Task: estimate the DFT (PBEsol) result for AgZnVSO3 [P1].
Answer: calculated smallest direct gap 1.500 eV

Task: estimate the LAK result for Rb2TlI3 [Immm] (+1.5% biaxial strain in (001), no Poisson relaxation).
Answer: calculated smallest direct gap 3.816 eV